DFT results

PdSnBr6 (R3) was studied in rev-vdW-DF2, where its magnetic moment equals 0.00 μB per atom. Within r2SCAN+rVV10, LiAu3S2 (Ibam) is found to have a density of 8.81 g/cm³ and a cohesive energy of 3.62 eV/atom. KY5Ag4O10 (P-3m1) was studied in G0W0 from r2SCAN, where its least direct gap by G0W0 from r2SCAN equals 4.90 eV and its excess of the least direct gap over the band gap by G0W0 from r2SCAN equals 0.44 eV. Within r2SCAN, Al6Si4C7N2 (R-3m) is found to have a density of 3.12 g/cm³, an energy above competing phases of 102 meV/atom, a cohesive energy of 5.87 eV/atom and a states at Fermi level of 0.039 per eV per atom. Within r2SCAN, Rb4NiO2I3 (P-1) is found to have a density of 3.57 g/cm³ and a cohesive energy of 3.21 eV/atom. Within r2SCAN, Sr4NiCoFe2O12 (R3m) is found to have a formation energy of -2.09 eV per atom. Within PBE, LaZn2 (Imma) is found to have a magnetic moment of 0.00 μB per atom. Within r2SCAN+U, Rb3Mn2F9 (C2) is found to have a density of 4.11 g/cm³ and an energy above competing phases of 36 meV/atom. Fe2BeSi2 (P4/mmm) was studied in r2SCAN+rVV10, where its volume equals 11.1 Å³ per atom. Within r2SCAN, Sr7V2H2O9 (Immm) is found to have a calculated least direct gap of 1.13 eV. Within r2SCAN, SrTaCrB6 (Imm2) is found to have a formation energy of -0.42 eV per atom. V3F8 (C2/m) was studied in r2SCAN+U (remark: the magnetic order is undecided), where its largest atomic moment equals 2.05 μB, its magnetisation equals 0.58 T and its lead of parallel spins over the best other order equals 0.0 meV per magnetic atom. PbTi(AsO4)2 (C2/m) was studied in r2SCAN, where its volume equals 14.0 Å³ per atom. CsLiZnTe2 (I-4m2) was studied in HSEsol, where its magnetic moment equals 0.00 μB per atom. Within r2SCAN+U, BaV2O5F (P1) is found to have a density of 4.04 g/cm³. B1 calcium sulfide was studied in HSE06, where its calculated least direct gap equals 4.32 eV and its density equals 2.59 g/cm³. When it is measured, the smallest direct gap is 5.34 eV (NaCl structure, 2 K, at X) and the density is 2.61 g/cm³ (cubic, theoretical density).